| formula | case | theory | remark | free-surface segregation energy from an interstitial site in bulk CuAl2 (negative if bound) (solute on the CuAl2 fracture surface) [eV] |
|---|---|---|---|---|
| interstitial O at the metastable form of the coincidence interface of Al-terminated θ-CuAl2(001) with N-terminated WC-type TaN(0001) | one solute atom per 1.08 nm², matched at 3:15 surface cells, rotated by 15°, TaN strained by 0.1% and -3.7% | r2SCAN | not checked against measurements; an idealized interface, with no sites tried inside the TaN; the clean interface may be only metastable; a lower structure may exist; the fracture surfaces are metastable; the host has moments that may be an artifact; the conductor would break within itself first | -0.49 |